1. SrIn2As2 in P63/mmc, Pb substituting for As, 1 in 12: DFT (r2SCAN) (remark: doubtful) energy of substitution 1.9 eV
2. ordered Si0.5Sn0.5 in P3m1, #156, phosphorus replacing tin (next to 4 Sn), 1 in every 12 substituted: DFT-PBEsol energy of substitution -0.1 eV
3. PbZnS2 in R3m, #160, bromine replacing sulfur (3-fold site), 1 in every 14 substituted: LAK (remark: doubtful: it includes the strain energy of another functional's geometry) energy of substitution 0.3 eV
4. Ti2HfCN2 in P3m1, Na substituting for Hf, 1 in 4: PET-OMat-S (machine-learned potential) energy of substitution 4.1 eV
5. Mg2SnGeO6 in R3, Ga substituting for Ge, 1 in 4: MACE-MPA-0 (machine-learned potential) energy of substitution 0.8 eV
6. ordered GaP0.8As0.2 in Cm, #8, tin replacing gallium (site 2 of 5), 1 in every 15 substituted: DFT-PBEsol energy of substitution 1.7 eV
7. SnSi3 in C2/m, Al substituting for Sn, 1 in 8: PET-OMAD-S (machine-learned potential) energy of substitution -0.1 eV
8. Zn6S5Te in Cm, #8, gallium replacing zinc (site 5 of 6), 1 in every 12 substituted: DFT-PBE energy of substitution 1.2 eV
9. BaMg2P2 in P-3m1, Ag substituting for Mg, 1 in 12: WC (remark: doubtful: it includes the strain energy of another functional's geometry) energy of substitution 1.9 eV
10. ordered TiGe0.5Si1.5 in P2, #3, gallium replacing germanium (site 1 of 2), 1 in every 6 substituted: MACE-MPA-0 (machine-learned potential) energy of substitution 0.2 eV
11. C15 ZrV2 in Fd-3m, Nb substituting for Zr, 1 in 8: vdW-DF-C09 (remark: doubtful: it includes the strain energy of another functional's geometry) energy of substitution -0.2 eV
12. GaAs in I-4m2, #119, sulfur replacing arsenic, biaxial ε∥ = -3% on (001), doping level 1/16: MACE-MPA-0 (machine-learned potential) energy of substitution -0.3 eV
13. ordered Si0.125Ge0.875 in Amm2, #38, gallium replacing germanium (site 4 of 5), 1 in every 28 substituted: PET-OMat-S (machine-learned potential) energy of substitution 0.1 eV
14. NbWSSe3 in P3m1, As substituting for S, 1 in 4: PET-OMAD-S (machine-learned potential) (remark: doubtful: it includes the strain energy of another functional's geometry) energy of substitution 1.5 eV
15. BaPtSi3 in I4mm, #107, strontium replacing barium, 1 in every 5 substituted: revPBE (remark: doubtful: it includes the strain energy of another functional's geometry) energy of substitution -0.1 eV
16. filled skutterudite LaOs4P12 in Im-3, #204, tellurium replacing phosphorus, 1 in every 24 substituted: MACE-MPA-0 (machine-learned potential) energy of substitution 1.5 eV